Calculated properties

We ran HSE06 hybrid DFT on boron at an interstitial site in zinc-blende AlSb (remark: a lower state may be missing; a further charge may be stable; this method missed its lab check) and found that its lower limit of the stable charge states is -1 e.
When lead replacing silicon in 4H-SiC (at the 2b Wyckoff position with 4 C nearest neighbours, average distance 1.89 Å) is calculated with DD-RSH-CAM, the only stable charge state is 0.00 e.
We ran DD-PBE0 on HSE06 geometries on ruthenium at an interstitial site in monoclinic HfO2 in P2_1/c (charge +2, spin 1, about Ci symmetry, nucleus: Ru with 4 O at 2.00 Å and 2 Hf at 2.56 to 2.57 Å, part of the defect and with the most spin) (remark: transition-metal guests' couplings missed their lab check; the ground state is unsure; the orbital term is left out, and may be large) and found that its ¹⁰¹Ru isotropic hyperfine constant is -39.9 MHz and its axial HFC constant b for Ru-101 (A_parallel = a + 2b) is 16.6 MHz.
When hexafluorobutadiene adsorbed on fluorinated wurtzite ZnO(10-10), with 11.9 F per nm² (molecular adsorbate, areal density 0.75 nm⁻²) is calculated with r2SCAN+rVV10 (remark: the surface is metastable, as it has a lower form; a bond of the surface opens), the Q_Bader(adsorbate), net is -0.04 e and the vacuum level shift upon adsorption is -0.03 eV.
We ran harmonic transition-state theory on optB88-vdW//rev-vdW-DF2 on cyclo[C(CHC)CCHCHCH](ads) → CCHCHCHCCHC(ads) on Rh(211) (remark: the same calculation in rev-vdW-DF2 missed its lab check on barriers) and found that its lg(k_fwd/s⁻¹) at 200 °C is 3.5, its lg(k_fwd/s⁻¹) at 300 °C is 5.2, its lg(k_fwd/s⁻¹) at 400 °C is 6.5 and its log10 of the reverse rate constant in s⁻¹ at 300 °C is 2.9.
When the complex formed by an arsenic substitutional and a phosphorus substitutional in diamond-cubic Ge (most stable geometry for each charge state) is calculated with r2SCAN meta-GGA, the algebraically smallest eigenvalue of P_ij, the elastic dipole tensor, in the 0 charge state (positive if the crystal expands) is -2.5 eV, the intermediate eigenvalue of the elastic dipole tensor in charge state 0 (positive for lattice expansion) is -2.5 eV and the maximum eigenvalue of the elastic dipole tensor P_ij for q = 0 (positive = expansive) is 7.1 eV.
When a Zn atom (bonded to 4 O at 1.97 to 2.03 Å) in amorphous In-Zn oxide (In:Zn = 1:3) (defect-free, quenched sample 1) is calculated with LAK on r2SCAN geometries (remark: such values missed their lab check; a learned potential made the glass; the sign means little, as η is near 1), the ⁶⁷Zn quadrupolar coupling constant C_Q is 15.5 MHz.
When cluster of 5 Ir atoms on Mo(110) (adsorption only, no surface reaction) is calculated with DFT (PBEsol) (remark: the same calculation in r2SCAN+rVV10 missed its lab check), the energy of the heaped or upright form less the flat-lying form is 2.61 eV.
When the reaction [C2H3O2]* + Mo(PhEt)2 → [C2H3O2]Mo(PhEt)* + PhEt (Mo(PhEt)2 = bis(ethylbenzene)molybdenum) at a full inhibitor layer of acetic acid (bound by AcOH + OH* → C2H3O2* + H2O; 5.4 per nm²), less one molecule per cell, on a-Al2O3 with an OH site density of 7.2 sites/nm² (10 Pa gas pressure, 1.11 nm² cell) is calculated with transition-state theory on rev-vdW-DF2//r2SCAN+rVV10 (remark: not checked against measurements; a higher saddle may lie on the way; an unconfirmed saddle; one patch of a glass that a learned potential made; the reference layer relaxed to a lower form; the slab has a lower form; with estimated vibrations), the activation energy of the reaction from the adsorbed state, from the local Arrhenius slope at 250 °C is 1.48 eV, the log10 of the forward rate constant from the adsorbed state (s⁻¹) at 250 °C is -1.0 and the log10 of the reactive sticking coefficient at 250 °C is -15.0.
When the gas-phase electron–GeF2Cl2 collision process yielding the GeF2Cl⁺ fragment ion, a neutral Cl atom and 2 free electrons is calculated with r2SCAN-D4//ωB97X-D3(BJ) (remark: not checked against measurements), the thermochemical threshold at 0 K is 13.37 eV.
When the complex formed by a sulfur substitutional and carbon at an interstitial site in diamond cubic Si in Fd-3m (charge +1, spin 1/2, about Cs symmetry, nucleus: Si with 4 Si at 2.35 Å, 5.43 Å from the atom with the most spin, mean of 2 alike) is calculated with PBEsol on HSE06 geometries (remark: another electronic state than HSE06's; the isotropic part lacks core polarization), the A_iso(²⁹Si) is -1.51 MHz and the ²⁹Si anisotropic hyperfine parameter b (with A∥ = a + 2b) is -0.88 MHz.
When polar orthorhombic (Pca21) HfO2 with Ga on 12.5% of the cation sites and Ta on 12.5% of the cation sites (stress-free, one quasi-random Hf24Ga4Ta4O64 cell, uniform polarization reversal with the polar and spacer layers swapping roles) is calculated with DFT (PBEsol) (remark: not checked against measurements), the polarisation switching barrier is 33.3 meV per formula unit, the ΔE between final and initial polarization states, E_final − E_initial, with dopants kept on their original sites is 12.5 meV per formula unit and the half of the polarisation reversal 2P_s along the c-axis is 45.2 μC/cm2.
We ran optB88-vdW//rev-vdW-DF2 on H atom transfer from adsorbed HN(CH3)2 to the Al-terminated RuAl(100) surface, leaving N(CH3)2* (remark: not checked against measurements) and found that its reaction energy for separately adsorbed reactants and products is -0.22 eV.
When acetylacetone (enol) adsorbed on Si0.5Ge0.5(100)-(2×1), with one H on each dimer atom (coverage 0.82 per nm², reacted: C5H9O2 (with H from the surface, on Si), 1 O-H bond opened and 1 O-H bond formed) is calculated with HSE06-D3//r2SCAN+rVV10 (remark: not checked against measurements; one random arrangement of the alloy; other products may be lower), the reactive adsorption energy from the gas (negative if exothermic) is -1.33 eV.
We ran ωB97M-V/SMD//B3LYP-D4 on the first transition state in the aqueous cleavage of the Si-Si bond of SiH(GeH3)2-SiH3 (a cluster model of SiGe) by HF2⁻ (3 further explicit waters, etchant at 1 mol/L, associative path; at this point: Si-F forms and 2 H transfers) and found that its Si(central)–Si(leaving) Wiberg index is 0.99, its IAO net charge q(Si) of the central atom is 0.30 e, its IAO partial charge of the leaving silicon atom is 0.39 e and its Wiberg bond order (WBO) of the forming silicon–fluorine bond is 0.16.
We ran HSE06 on r2SCAN geometries on an O atom (bonded to 1 In, 2 Ga and 1 Zn; 2.96 Å from the defect) at an O vacancy (charge +2; the missing O was bonded to 1 In, 1 Ga and 1 Zn; nearest metals In at 2.6 Å, Zn at 2.7 Å, Zn at 2.8 Å, Ga at 2.9 Å and In at 3.1 Å) in a-InGaZnO4 model prepared by cooling at 270 K/ps (remark: such values missed their lab check; a learned potential made the glass; includes a lasting rearrangement of the glass) and found that its ¹⁷O QCC (C_Q) is -2.76 MHz.
When the reaction Si-O + H2O → Si-OH + H-O of one molecule with one Si-O bond in Si4O5N2 glass (for one representative 1.61 Å Si–O bond, attacked Si coordinated by 3 O and 1 N, leaving O by 2 Si, Si–O–Si angle 149°) is calculated with r2SCAN+rVV10 (remark: a learned potential made the glass; other bonds change too), the zero-point contribution to the energy of reaction (referenced to the isolated molecule and pristine glass) is 0.15 eV.
We ran harmonic transition-state theory on rev-vdW-DF2 on the reaction Cu(hfac)(cod)* + H* → Cu(cod)* + Hhfac* on Al-terminated θ-CuAl2(001) (Hhfac: hexafluoroacetylacetone (enol), cod: 1,5-cyclooctadiene, hfac: hexafluoroacetylacetonate) (remark: this method missed its lab check on barriers; the barrier may be far too high, as the path may not begin at the reactant's lowest pose; only an estimate, as no saddle converged) and found that its 300 °C reverse rate constant per site at unit coverages, log10(k/s⁻¹) is 1.5.
When the reaction Mo(PhEt)2 → Mo(PhEt)* + PhEt* (Mo(PhEt)2 = bis(ethylbenzene)molybdenum) at a full inhibitor layer of trimethoxy(propyl)silane (bound by Si(nPr)(OMe)3 → SiC5H13O2* + CH3O*; 1.7 per nm²), less one molecule per cell, on TiN (100), bare (simulation cell cross-section 1.78 nm²) is calculated with rev-vdW-DF2//r2SCAN+rVV10 (remark: not checked against measurements; a spectator ligand has slipped on or left its metal; an unconfirmed saddle; its electronic state is in doubt), the TS energy relative to separated reactants is 1.34 eV, the E_TS − E_IS, with the adsorbed state as initial state (IS) is 2.14 eV and the ΔE_TS = E_TS(with inhibitor) − E_TS(without inhibitor), best site on each surface is 1.13 eV.
We ran LAK on r2SCAN geometries on a Zn atom (bonded to 4 O; 3.74 Å from the defect) at interstitial H (charge -1; as a hydroxyl; nearest metals In at 2.6 Å, In at 2.6 Å, In at 3.2 Å, Ga at 3.3 Å and Zn at 3.7 Å) in amorphous mixed oxide of indium, gallium and zinc in the atomic proportions 3:1:1 (remark: such values missed their lab check; a learned potential made the glass; metals trap two of the electrons, and in HSE06 such forms are almost never as stable as charge +1) and found that its ⁶⁷Zn quadrupolar coupling constant C_Q is 33.5 MHz.
When the Rb–La pair (neutral atoms, isolated) (most stable electronic state found within the spin-unrestricted approach) is calculated with scalar-relativistic CCSD(T) (remark: unlike r2SCAN's), the number of spin-up minus spin-down electrons with the atoms 1.2 Å apart is 0.00, the number of spin-up minus spin-down electrons with the atoms 1.3 Å apart is 0.00, the number of spin-up minus spin-down electrons with the atoms 1.5 Å apart is 2 and the number of spin-up minus spin-down electrons with the atoms 1.6 Å apart is 2.
We ran r2SCAN+rVV10//rev-vdW-DF2 on the reaction SiI2CH2CHCH2* → CH2CHCH2* + SiI2* on Si-terminated IrSi(011) (axes b < a < c) (remark: the same calculation in rev-vdW-DF2 missed its lab check) and found that its forward barrier E_a,fwd, referenced to the adsorbed reactant is 1.50 eV.
We ran r2SCAN on r2SCAN+rVV10 geometries on a substrate-free ZrO2 film 8 cation layers thick, cut parallel to the (100) plane of the tetragonal P42/nmc crystal (Miller indices referred to a 3.6 × 3.6 × 5.2 Å cell, 3 HF adsorbed per 37 Å² surface cell on each side) (remark: not checked against measurements) and found that its energy of the parent bulk crystal relative to the bulk monoclinic (P21/c) phase is 79.8 meV per cation.
When the reaction Hf(NO3)4 → HfN4O12* (with its ring open) at a full inhibitor layer of acetic acid (bound by AcOH → C2H3O2* + ½ H2; 6.7 per nm²), less one molecule per cell, on clean (111) facet of Cu (simulation cell cross-section 1.48 nm²) is calculated with optB88-vdW//r2SCAN+rVV10 (remark: not checked against measurements; the inhibitors move aside, over an unknown barrier; the top may be a constrained point on the way into the layer), the TS energy relative to separated reactants is -0.40 eV and the E_TS − E_IS, with the adsorbed state as initial state (IS) is 0.56 eV.
When the In–Lu pair (neutral atoms, isolated) (head-on approach along the lowest potential curve found, at the stated c.m. energy) is calculated with scalar-relativistic Hartree-Fock (remark: not checked against measurements), the distance of closest approach at 1000 eV is 0.728 angstrom and the distance of closest approach at 3000 eV is 0.536 angstrom.
We ran HSE06 hybrid DFT on molybdenum replacing silicon in hafnon (HfSiO4) and found that its photoluminescence linewidth at room temperature for recombination of a valence-band hole with the defect in charge state 0 is 0.74 eV.
When a-SiO2/a-InGaZnO4 interface with a nearby oxygen vacancy (5.6 Å from interface 1 in a-SiO2, coordinated by 2 Si, E_F at the a-InGaZnO4 VBM, chemical potential referenced to O2 molecules) is calculated with r2SCAN meta-GGA (remark: one site in one model; not converged with the cell's size; not checked against measurements), the defect formation energy in charge state +2 is 0.43 eV and the defect formation energy in charge state +1 is 2.86 eV.
When CH3CHC(O)CHCHCHC adsorbed on Ir(111) is calculated with r2SCAN+rVV10//rev-vdW-DF2 (remark: the same calculation in rev-vdW-DF2 missed its lab check), the formation energy referenced to gas-phase CH4, H2O and H2 is 6.40 eV.
When Zr on Ga's site in zinc-blende GaP in F-43m (charge +1, no free-carrier scattering) is calculated with r2SCAN + T-matrix and Boltzmann transport (remark: this method missed its lab check on dopants that give free carriers; the defect's scattering is probably a little low), the defect density required to reduce the lattice thermal conductivity by 10% at room temperature is 2.3e+18 cm^-3 and the defect density required to reduce the lattice thermal conductivity by 50% at room temperature is 4e+19 cm^-3.
When atomic Si adsorbed on Si-terminated tetragonal MoSi2(112) precovered with 16.9 Si per nm² (cell cross-section 1.24 nm^2) is calculated with rev-vdW-DF2 (remark: this method missed its lab check on clean surfaces; the surface itself rearranges; the layer rearranges into a lower form than its reference), the formation energy w.r.t. SiH4(g) + H2(g) is -0.10 eV and the ΔE_ads relative to the clean surface (positive = weaker adsorption) is 0.08 eV.
When interstitial fluorine in amorphous indium gallium zinc oxide (In:Ga:Zn = 5:1:3) (site where it relaxes to a fluoride ion in the -1 charge state, F coordinated to Ga (1.99 Å) and In (2.21 Å), Fermi level at the CBM, relative to ½F2) is calculated with HISS (remark: a learned potential made the glass; not checked against measurements; one site in one model), the formation energy in charge state -1 is -3.55 eV.
We ran harmonic transition-state theory on r2SCAN+rVV10//rev-vdW-DF2 on the reaction BH2OC(CH3)(CHC(CH3)(O))* → acac* + BH2* on Ni(111) (acac: acetylacetonate) (remark: the same calculation in rev-vdW-DF2 missed its lab check on barriers) and found that its lg(k_fwd/s⁻¹) at 200 °C is 4.7, its lg(k_fwd/s⁻¹) at 300 °C is 6.2, its lg(k_fwd/s⁻¹) at 400 °C is 7.3, its 300 °C reverse rate constant per site at unit coverages, log10(k/s⁻¹) is 8.2 and its log10 of the probability of reaction per surface impingement from the gas at 300 °C is 0.0.